Computed values

We ran PBE on InPO4 (I-4) and found that its formation energy per atom is -1.94 eV/atom.